Simulation summary

rMS-RPBEl run on AgAuTa4 (space group P1) (remark: doubtful: it includes the strain energy of another functional's geometry) finished: energy of mixing from Ta2Au and Ta2Ag in the C2/m structure = -0.616 meV/atom